Relaxed structures from a DFT study of interstitial O near the interface of amorphous ZrO2 on amorphous Al2O3

They can include metastable forms and reference structures, such as a clean host or a free molecule. Learned potentials proposed many of the starting structures, and made any amorphous part.

A periodic cell (Al52O159Zr40, charge +1, net moment 1 μB), relaxed in r2SCAN:
251
Lattice="11 0 0 0 11 0 0 0 23.5601" pbc="T T T"
Zr 1.279 9.494 0.044
O 0.756 4.561 0.069
Zr 0.025 6.567 0.161
O 2.414 0.218 0.364
Zr 4.698 2.299 0.407
O 9.653 3.086 0.492
O 3.876 5.428 0.463
O 6.891 7.182 0.557
Zr 8.156 1.79 0.801
Zr 4.425 10.063 1.014
O 9.743 7.946 1.147
Zr 7.923 8.844 1.126
O 4.295 7.837 1.385
O 1.269 7.919 1.378
O 8.524 10.891 1.437
O 0.95 1.997 1.541
O 7.52 4.947 1.582
Zr 5.409 5.78 1.897
O 6.179 9.805 1.857
O 4.331 1.112 1.998
O 5.072 3.691 1.98
O 0.565 10.462 1.99
O 10.385 5.725 2.111
Zr 0.021 3.75 2.176
O 3.023 9.924 2.547
O 7.002 1.668 2.573
Zr 2.243 0.862 2.731
O 10.758 9.942 2.874
Zr 10.655 7.699 3.037
O 1.672 4.123 3.101
Zr 3.019 7.924 3.193
O 8.354 8.928 3.205
O 3.987 6.143 3.332
Zr 8.255 5.206 3.435
O 6.665 6.611 3.401
Zr 7.377 10.814 3.417
Zr 5.251 2.474 3.649
O 9.501 3.468 3.584
O 1.448 6.805 3.68
O 3.393 1.68 4.189
O 6.965 3.883 4.3
O 9.385 6.771 4.331
O 1.071 0.756 4.422
O 8.967 0.497 4.56
Zr 2.592 5.083 4.601
O 6.215 9.67 4.639
O 4.42 4.015 4.665
Zr 7.441 7.906 4.906
O 0.187 8.713 4.856
O 3.549 8.494 5.008
O 6.446 1.474 5.149
Zr 8.395 2.44 5.174
Zr 10.641 10.575 5.412
O 1.863 3.443 5.681
O 7.456 5.986 5.812
O 8.928 8.93 5.931
Zr 2.372 1.436 6.035
Zr 5.731 4.816 6.038
O 1.399 5.984 6.141
Zr 4.771 9.45 6.245
O 4.169 0.424 6.323
O 10.137 2.227 6.333
Zr 10.576 7.19 6.255
O 10.016 5.181 6.355
O 4.014 5.953 6.435
O 6.498 8.343 6.72
O 1.353 10.792 6.721
O 7.614 3.401 6.805
Zr 0.611 4.104 7.135
O 4.797 3.253 7.193
Zr 5.789 1.442 7.406
O 7.853 0.807 7.478
O 0.946 8.102 7.509
O 9.985 10.527 7.496
Zr 7.883 9.685 7.598
Zr 8.371 5.176 7.691
Zr 2.705 6.89 7.713
O 1.514 2.299 7.912
O 9.298 7.185 7.9
O 6.308 5.307 8.034
O 3.687 8.751 7.959
O 5.859 10.405 7.982
Zr 9.594 1.63 8.237
O 9.942 3.768 8.507
O 1.459 5.388 8.532
Zr 0.737 9.898 8.507
O 3.932 1.006 8.885
Zr 5.007 4.171 9.065
O 6.155 2.394 9.235
O 4.02 6.036 9.419
O 0.009 0.732 9.534
O 8.381 9.336 9.498
Zr 4.296 10.059 9.555
O 8.47 5.535 9.722
Zr 2.222 1.778 9.795
O 3.143 3.649 9.807
O 2.182 10.425 9.865
Zr 9.446 7.406 10.002
O 8.925 2.119 10.122
O 0.005 8.754 10.073
O 2.205 7.41 10.211
O 5.78 8.501 10.153
Zr 2.045 5.351 10.495
O 0.764 3.713 10.672
Zr 9.566 4.014 10.667
O 5.78 10.951 10.74
Zr 4.487 7.239 11.048
O 5.566 4.048 11.093
O 10.643 6.072 11.125
Zr 5.628 1.893 11.153
Zr 7.25 9.633 11.212
O 3.657 9.068 11.444
Zr 10.169 0.824 11.483
O 3.701 1.624 11.46
O 8.417 7.881 11.641
Zr 1.545 8.937 11.581
O 1.275 1.435 11.776
O 8.194 0.343 11.969
O 8.233 4.438 12.213
O 3.213 5.954 12.188
O 6.157 6.558 12.214
O 10.148 2.697 12.302
Al 6.51 4.824 12.307
O 10.945 10.097 12.324
Al 0.861 3.164 12.389
Al 2.738 1.231 12.92
Al 10.759 6.285 12.911
O 6.481 2.135 12.972
O 1.123 7.46 13.037
Al 7.515 7.361 13.146
O 0.655 4.779 13.229
O 6.907 9.113 13.183
O 2.12 10.475 13.41
O 2.221 2.914 13.546
Al 8.118 1.352 13.552
O 9.086 6.34 13.711
O 4.261 0.648 13.815
Al 2.747 6.608 13.809
O 9.813 0.735 13.886
O 6.601 4.628 14.076
Al 0.33 10.682 14.073
Al 8.39 4.555 14.164
O 3.552 8.203 14.159
Al 5.623 1.539 14.425
Al 3.586 10.028 14.437
O 8.647 2.828 14.504
O 7.026 0.476 14.749
O 4.37 5.865 14.663
Al 1.528 4.094 14.842
O 6.763 7.321 14.917
Al 6.85 9.707 14.856
O 0.868 1.21 15.074
Al 10.232 2.128 15.107
Al 4.904 7.535 15.185
Al 5.38 4.612 15.325
O 1.94 5.842 15.252
O 10.826 9.647 15.408
O 10.844 3.833 15.515
O 5.183 9.505 15.472
O 5.218 2.805 15.603
O 8.237 9.175 15.818
O 8.433 5.216 15.976
O 3.086 10.828 15.958
Al 8.219 7.3 16.06
Al 2.194 1.356 16.223
O 2.403 3.211 16.168
O 9.992 7.079 16.376
O 9.672 1.221 16.52
Al 9.333 10.42 16.537
Al 10.255 5.193 16.618
Al 0.058 8.454 16.683
O 4.31 7.349 16.851
Al 2.273 6.266 16.985
O 5.853 4.895 17.066
Al 4.36 10.306 17.174
O 1.635 7.936 17.327
Al 5.514 2.399 17.367
O 5.318 0.722 17.531
Al 7.641 4.676 17.515
O 7.257 2.858 17.579
O 0.72 5.536 17.563
O 7.373 7.154 17.654
Al 8.535 1.665 17.754
O 10.347 9.685 17.824
O 8.028 10.989 17.79
O 2.461 1.565 17.935
Al 2.52 3.406 17.959
Al 5.629 7.614 17.971
O 9.58 4.378 18.113
O 3.182 5.192 18.085
O 5.533 9.33 18.208
O 2.981 10.092 18.387
O 4.383 3.166 18.587
Al 4.889 4.979 18.62
Al 2.136 8.68 18.848
Al 6.875 10.264 18.863
O 1.152 3.574 19.137
Al 0.135 5.083 19.234
O 9.188 2.039 19.325
O 7.623 5.136 19.266
O 5.337 6.579 19.335
Al 2.686 0.532 19.43
Al 8.038 6.984 19.42
Al 10.685 10.384 19.416
O 9.769 6.869 19.628
O 0.853 0.633 19.737
O 7.686 8.868 19.656
Al 8.817 3.831 19.759
O 0.704 9.005 19.851
O 3.066 7.928 20.122
O 6.713 0.447 20.256
O 1.108 6.248 20.25
Al 0.968 2.314 20.353
O 5.344 4.421 20.423
O 2.725 2.017 20.484
Al 3.954 3.233 20.583
Al 0.004 7.584 20.598
O 9.44 10.745 20.589
Al 8.287 1.26 20.705
O 10.234 4.268 20.74
O 3.783 10.675 20.724
O 7.84 3.011 21.018
Al 2.707 6.345 20.99
Al 5.808 6.061 21.092
O 7.321 6.987 21.155
Al 4.042 8.923 21.249
O 2.983 4.584 21.34
Al 5.308 0.32 21.437
Al 7.281 8.722 21.365
O 5.054 2.243 21.606
O 5.702 9.403 21.646
Al 6.394 3.461 21.801
O 4.429 6.971 21.836
O 0.452 2.437 22.063
O 0.074 8.145 22.314
Al 9.487 10.582 22.344
O 8.451 0.988 22.491
Al 10.357 3.874 22.535
O 6.441 5.067 22.522
O 2.057 6.492 22.739
O 8.361 9.255 22.654
O 3.219 8.938 22.926
O 9.41 5.536 22.952
O 0.064 10.947 22.992
Al 2.529 4.609 23.109
O 5.192 0.377 23.235
Al 1.362 1.607 23.39
O 2.829 2.85 23.409
Al 3.61 7.131 23.445
O 6.628 2.731 23.478
Al 7.733 5.723 23.52

A periodic cell (Al52O159Zr40, charge +1, net moment 1 μB), relaxed in r2SCAN:
251
Lattice="11 0 0 0 11 0 0 0 23.5601" pbc="T T T"
Al 3.497 7.075 0.003
O 0.771 4.478 0.072
Zr 0.013 6.47 0.172
Zr 1.232 9.419 0.21
Zr 4.566 2.151 0.366
O 6.879 6.972 0.421
O 2.445 0.106 0.482
O 9.73 3.099 0.483
O 3.832 5.369 0.539
Zr 8.034 2.203 0.826
Zr 4.501 9.957 0.975
O 9.162 10.346 1.071
O 1.404 7.589 1.205
O 9.843 7.856 1.33
O 7.58 4.704 1.441
O 4.478 7.734 1.42
Zr 7.897 8.434 1.356
O 0.927 1.818 1.579
O 6.408 9.894 1.666
O 8.857 0.363 1.836
Zr 5.522 5.633 1.758
O 5.013 3.584 1.919
O 4.391 0.972 1.988
O 10.341 5.547 2.104
Zr 0.13 3.656 2.164
O 0.711 9.858 2.181
O 7.006 1.689 2.55
Zr 2.091 0.5 2.71
O 3.328 9.759 2.687
O 7.2 6.885 2.937
O 1.795 4.281 2.964
Zr 0.216 7.96 2.977
Zr 8.525 5.318 3.325
O 8.326 9.191 3.294
O 9.549 3.419 3.532
Zr 7.16 10.838 3.473
Zr 5.133 2.377 3.561
O 4.621 6.105 3.562
O 2.054 7.053 3.594
Zr 3.79 7.993 3.576
O 3.289 1.496 4.095
O 6.983 3.96 4.133
O 9.676 6.963 4.204
O 0.929 0.767 4.387
O 5.835 9.38 4.393
Zr 2.701 5.101 4.525
O 8.835 0.476 4.563
O 4.367 3.827 4.675
Zr 7.568 7.979 4.833
O 0.298 8.924 4.79
O 6.393 1.363 5.024
Zr 8.367 2.452 5.03
O 7.546 6.055 5.511
Zr 10.546 10.698 5.48
O 1.805 3.509 5.566
O 3.521 8.293 5.571
Zr 2.323 1.497 5.943
Zr 5.832 4.766 5.852
O 1.433 6.088 5.949
O 9.012 9.002 5.922
O 10.087 2.105 6.222
Zr 10.615 7.307 6.153
O 10.079 5.267 6.282
O 4.135 0.518 6.421
O 4.044 5.82 6.362
Zr 4.837 9.574 6.396
O 7.636 3.487 6.638
O 6.619 8.505 6.637
O 1.319 10.925 6.74
Zr 0.706 4.244 7.099
O 4.899 3.333 7.161
Zr 2.829 7.055 7.42
O 1.01 8.204 7.421
O 7.848 0.871 7.519
Zr 5.787 1.532 7.523
Zr 8.451 5.242 7.601
Zr 7.952 9.762 7.638
O 9.985 10.562 7.566
O 6.397 5.448 7.806
O 9.336 7.235 7.843
O 1.577 2.425 7.867
O 5.895 10.444 8.049
O 3.756 8.846 8.074
Zr 9.645 1.688 8.194
O 10.003 3.828 8.409
O 1.583 5.562 8.397
Zr 0.812 9.949 8.513
O 4.135 1.165 9.045
Zr 5.099 4.385 8.969
O 6.271 2.597 9.202
O 4.095 6.193 9.41
O 0.067 0.825 9.499
O 8.387 9.349 9.52
O 8.483 5.567 9.634
O 3.254 3.738 9.673
Zr 4.342 10.151 9.665
Zr 2.23 1.895 9.796
O 2.245 10.572 9.818
Zr 9.463 7.448 9.983
O 0.038 8.798 10.047
O 8.964 2.185 10.063
O 5.773 8.59 10.229
Zr 2.146 5.421 10.383
O 2.234 7.479 10.374
O 0.887 3.755 10.629
Zr 9.564 4.067 10.632
O 5.826 0.051 10.832
Zr 5.525 2.025 11.041
O 5.563 4.18 11.026
O 10.628 6.088 11.1
Zr 4.453 7.335 11.118
Zr 7.28 9.682 11.253
Zr 10.19 0.877 11.451
O 3.628 1.759 11.498
O 3.649 9.197 11.499
O 8.44 7.893 11.636
Zr 1.53 8.973 11.658
O 1.254 1.464 11.767
O 8.233 0.389 11.935
O 8.221 4.482 12.148
O 10.161 2.769 12.232
O 3.216 5.921 12.184
O 6.152 6.626 12.232
Al 6.503 4.891 12.274
O 10.898 10.124 12.323
Al 0.872 3.226 12.365
Al 2.687 1.252 12.94
O 6.415 2.15 12.879
Al 10.752 6.294 12.896
O 1.101 7.481 13.062
O 0.627 4.798 13.243
Al 7.535 7.386 13.162
O 6.964 9.142 13.211
O 2.062 10.477 13.419
Al 8.08 1.388 13.499
O 2.168 2.916 13.569
O 9.082 6.337 13.7
O 4.192 0.658 13.828
Al 2.749 6.573 13.816
O 9.788 0.783 13.861
O 6.593 4.657 14.034
Al 8.377 4.582 14.148
O 3.547 8.192 14.127
Al 0.263 10.692 14.094
Al 5.578 1.568 14.356
Al 3.549 10.021 14.433
O 8.616 2.853 14.45
O 6.987 0.518 14.694
O 4.357 5.881 14.673
Al 1.482 4.071 14.86
O 6.759 7.315 14.927
Al 6.834 9.757 14.872
O 0.81 1.19 15.104
Al 10.174 2.124 15.121
Al 4.901 7.553 15.192
Al 5.387 4.633 15.303
O 1.919 5.816 15.259
O 10.764 9.658 15.45
O 5.205 2.838 15.542
O 10.796 3.821 15.519
O 5.165 9.509 15.452
O 8.184 9.195 15.863
O 8.387 5.2 15.985
O 3.013 10.749 15.965
Al 8.168 7.317 16.11
Al 2.149 1.294 16.235
O 2.359 3.16 16.168
O 9.939 7.076 16.4
O 9.571 1.216 16.524
Al 10.185 5.163 16.624
Al 9.298 10.411 16.596
Al 0.007 8.451 16.724
O 4.332 7.396 16.861
Al 2.176 6.228 16.997
O 5.832 4.875 17.063
Al 4.33 10.266 17.179
Al 5.457 2.393 17.306
O 5.22 0.732 17.409
O 1.581 7.901 17.354
Al 7.616 4.615 17.528
O 7.198 2.813 17.597
O 0.643 5.5 17.567
O 7.353 7.155 17.712
Al 8.472 1.625 17.813
O 2.39 1.506 17.942
Al 2.474 3.353 17.944
O 10.296 9.664 17.89
O 7.999 10.944 17.864
Al 5.612 7.625 18.015
O 9.518 4.289 18.098
O 3.132 5.176 18.058
O 5.55 9.348 18.261
O 2.952 10.029 18.398
O 4.312 3.138 18.541
Al 4.835 4.963 18.588
Al 2.089 8.632 18.888
Al 6.933 10.165 18.979
O 1.123 3.534 19.125
Al 0.098 5.043 19.243
O 7.6 5.075 19.283
O 5.29 6.549 19.348
Al 2.611 0.46 19.433
O 9.124 1.963 19.394
Al 8.024 6.91 19.471
Al 10.597 10.319 19.537
O 0.778 0.576 19.741
O 9.758 6.763 19.661
Al 8.785 3.761 19.78
O 7.725 8.788 19.776
O 0.651 8.941 19.899
O 3.027 7.869 20.149
O 1.093 6.186 20.249
O 6.725 0.381 20.325
Al 0.909 2.263 20.336
O 5.305 4.36 20.362
O 2.664 1.947 20.465
Al 3.898 3.156 20.507
O 10.239 4.176 20.709
Al 10.979 7.507 20.651
O 3.71 10.582 20.749
O 9.409 10.707 20.795
Al 8.284 1.202 20.855
Al 2.69 6.275 21.002
O 7.84 2.978 21.11
Al 5.728 6.011 21.098
O 7.284 6.88 21.197
O 2.987 4.5 21.328
Al 3.989 8.831 21.311
Al 5.252 0.235 21.393
O 4.995 2.142 21.495
Al 7.261 8.617 21.49
O 5.663 9.315 21.649
Al 6.283 3.391 21.699
O 4.372 6.908 21.892
O 0.421 2.36 22.057
O 0.007 8.047 22.367
Al 10.399 3.823 22.499
O 6.329 4.963 22.49
Al 9.418 10.536 22.605
O 8.402 0.991 22.705
O 2.039 6.367 22.699
O 8.3 9.119 22.813
O 9.409 5.438 22.858
O 3.2 8.856 23.025
O 0.132 10.913 22.993
Al 2.519 4.536 23.095
O 5.105 0.3 23.173
Al 1.279 1.447 23.389
O 2.742 2.749 23.388
O 6.445 2.696 23.395
Al 7.731 5.566 23.352

A periodic cell (Al52O159Zr40, charge +1, net moment 1 μB), relaxed in r2SCAN:
251
Lattice="11 0 0 0 11 0 0 0 23.5601" pbc="T T T"
Al 3.285 7.099 0.031
O 0.656 4.536 0.097
Zr 0.036 6.619 0.074
Zr 4.57 2.235 0.448
O 9.41 3.282 0.439
O 3.694 5.349 0.502
O 7.24 7.329 0.489
Zr 1.187 9.465 0.453
O 2.219 0.251 0.753
Zr 8.125 1.81 0.792
Zr 8.186 8.969 1.048
Zr 4.666 9.871 0.978
O 10.268 8.406 1.063
O 1.764 7.507 1.206
O 0.337 2.032 1.253
O 4.464 7.694 1.308
O 8.736 10.991 1.422
O 7.385 5.027 1.619
O 6.452 9.851 1.731
Zr 5.306 5.745 1.852
O 4.41 1.043 2.035
O 4.978 3.64 1.997
Zr 10.886 4.016 2.144
O 10.198 5.966 2.093
O 0.874 1.935 2.487
O 1.043 9.628 2.538
O 7.03 1.62 2.605
O 3.609 9.759 2.678
Zr 2.398 0.383 2.925
O 1.574 4.391 2.993
Zr 10.652 8.008 3.113
O 8.573 8.935 3.122
Zr 2.946 7.888 3.19
O 3.894 6.117 3.33
O 6.581 6.723 3.393
Zr 8.168 5.354 3.475
Zr 7.499 10.795 3.497
Zr 5.258 2.399 3.612
O 9.453 3.661 3.577
O 1.255 6.976 3.898
O 9.175 0.741 4.212
O 3.428 1.564 4.214
O 6.896 3.89 4.247
O 9.367 6.927 4.424
O 6.091 9.571 4.45
O 1.163 0.582 4.557
Zr 2.611 5.002 4.606
O 4.373 3.934 4.673
Zr 7.449 7.963 4.873
Zr 8.402 2.495 5.048
O 10.911 8.918 5.008
O 6.572 1.388 5.13
O 3.416 8.444 5.075
O 1.788 3.376 5.605
O 8.478 9.691 5.637
Zr 10.468 10.817 5.561
O 7.484 5.949 5.685
Zr 5.75 4.78 5.998
Zr 2.409 1.416 6.085
Zr 10.846 7.131 6.133
Zr 4.771 9.411 6.147
O 1.558 5.906 6.191
O 4.204 0.379 6.304
O 10.093 1.961 6.297
O 10.148 5.152 6.304
O 4.109 5.938 6.428
O 7.735 3.417 6.738
O 6.51 8.293 6.659
O 1.343 10.879 6.867
O 4.848 3.225 7.173
Zr 0.713 4.106 7.203
Zr 5.79 1.395 7.447
O 1.078 8.076 7.494
Zr 8.456 5.215 7.553
Zr 7.832 9.682 7.587
O 9.949 10.441 7.589
O 7.812 0.793 7.654
Zr 2.832 6.895 7.738
O 9.34 7.327 7.651
O 1.604 2.352 7.921
O 5.849 10.342 7.941
O 6.387 5.278 7.969
O 3.754 8.735 7.957
Zr 9.566 1.616 8.277
O 10.003 3.73 8.445
Zr 0.751 9.859 8.509
O 1.507 5.423 8.564
O 3.966 0.991 8.855
Zr 5.072 4.183 9.045
O 6.172 2.398 9.232
O 4.091 6.04 9.42
O 0.025 0.752 9.536
O 8.411 9.296 9.507
Zr 4.317 10.042 9.543
O 8.582 5.582 9.576
Zr 2.254 1.769 9.806
O 3.203 3.644 9.798
Zr 9.463 7.442 9.934
O 2.203 10.421 9.863
O 8.932 2.165 10.14
O 5.803 8.499 10.15
O 0.055 8.709 10.088
O 2.294 7.412 10.246
Zr 2.104 5.339 10.514
O 0.813 3.705 10.65
Zr 9.605 4.054 10.636
O 5.829 10.956 10.683
Zr 5.655 1.888 11.149
O 5.6 4.045 11.074
O 10.654 6.065 11.098
Zr 4.505 7.261 11.07
Zr 7.287 9.624 11.198
O 3.725 1.601 11.449
Zr 10.186 0.852 11.488
O 3.696 9.1 11.461
O 8.458 7.853 11.61
Zr 1.578 8.951 11.598
O 1.301 1.439 11.772
O 8.206 0.356 11.951
O 8.247 4.459 12.152
O 3.259 5.935 12.199
O 6.185 6.566 12.206
O 10.181 2.732 12.287
Al 6.526 4.833 12.29
O 10.96 10.113 12.308
Al 0.892 3.171 12.378
Al 2.758 1.227 12.919
Al 10.783 6.285 12.877
O 6.481 2.132 12.972
O 1.147 7.46 13.02
Al 7.557 7.354 13.134
O 0.707 4.793 13.198
O 6.965 9.108 13.17
O 2.127 10.475 13.405
Al 8.116 1.35 13.541
O 2.24 2.905 13.547
O 9.117 6.318 13.686
O 4.269 0.644 13.818
Al 2.772 6.599 13.811
O 9.822 0.75 13.863
O 6.62 4.636 14.052
Al 8.408 4.562 14.147
Al 0.333 10.687 14.067
O 3.561 8.2 14.15
Al 5.627 1.538 14.434
Al 3.591 10.023 14.436
O 8.646 2.832 14.475
O 7.034 0.472 14.738
O 4.39 5.88 14.665
Al 1.534 4.093 14.836
Al 6.856 9.7 14.843
O 6.777 7.329 14.909
O 0.859 1.206 15.084
Al 10.226 2.131 15.097
O 1.957 5.834 15.243
Al 4.914 7.547 15.195
Al 5.401 4.627 15.312
O 10.817 9.641 15.384
O 10.831 3.843 15.473
O 5.188 9.504 15.454
O 5.211 2.832 15.575
O 8.225 9.183 15.83
O 8.415 5.22 15.961
O 3.07 10.812 15.951
Al 8.196 7.318 16.091
Al 2.192 1.346 16.229
O 2.389 3.202 16.168
O 9.973 7.082 16.369
O 9.637 1.227 16.508
Al 9.314 10.426 16.534
Al 10.231 5.196 16.589
Al 0.053 8.452 16.665
O 4.313 7.369 16.86
Al 2.258 6.254 16.984
O 5.837 4.89 17.069
Al 4.352 10.318 17.174
Al 5.491 2.431 17.346
O 1.625 7.923 17.319
O 5.285 0.758 17.456
O 7.237 2.858 17.541
Al 7.632 4.666 17.499
O 0.707 5.502 17.515
O 7.34 7.172 17.675
Al 8.503 1.665 17.753
O 10.331 9.68 17.793
O 8.018 10.984 17.819
O 2.475 1.563 17.94
Al 2.506 3.408 17.955
Al 5.6 7.64 18.01
O 9.55 4.387 18.093
O 3.179 5.186 18.084
O 5.536 9.364 18.211
O 2.972 10.081 18.38
O 4.384 3.173 18.618
Al 4.894 4.991 18.648
Al 2.137 8.659 18.852
Al 6.895 10.238 18.91
O 1.119 3.555 19.111
Al 0.1 5.065 19.186
O 7.571 5.122 19.244
O 9.109 2.083 19.33
Al 2.66 0.507 19.433
O 5.299 6.595 19.373
Al 10.676 10.371 19.379
Al 7.981 6.963 19.453
O 9.718 6.856 19.608
O 0.827 0.632 19.697
O 7.636 8.841 19.724
Al 8.761 3.852 19.771
O 0.681 8.993 19.807
O 1.11 6.247 20.115
O 3.045 7.924 20.148
O 6.683 0.421 20.298
Al 0.93 2.306 20.33
O 2.685 1.985 20.5
O 5.313 4.443 20.487
Al 10.991 7.556 20.54
O 9.43 10.794 20.519
Al 3.936 3.202 20.561
Al 8.246 1.291 20.718
O 10.198 4.292 20.713
O 3.742 10.629 20.745
Al 2.673 6.301 20.952
O 7.789 3.051 21.068
Al 5.702 6.086 21.193
O 7.254 6.95 21.188
O 2.93 4.511 21.314
Al 5.245 0.306 21.441
Al 7.242 8.688 21.442
Al 3.948 8.881 21.376
O 5.015 2.222 21.594
O 5.647 9.357 21.785
Al 6.327 3.473 21.866
O 4.295 6.955 21.933
O 0.351 2.422 22.032
O 0.021 8.071 22.241
Al 9.583 10.63 22.255
O 8.527 1.022 22.482
Al 10.263 3.907 22.503
O 6.353 5.086 22.644
O 1.921 6.351 22.599
O 8.444 9.324 22.573
O 9.397 5.598 22.905
O 0.186 10.903 22.922
O 3.091 8.96 23.041
Al 2.419 4.528 23.071
O 5.027 0.356 23.219
Al 1.278 1.453 23.265
O 2.655 2.735 23.433
O 6.508 2.66 23.509
Al 7.744 5.734 23.536
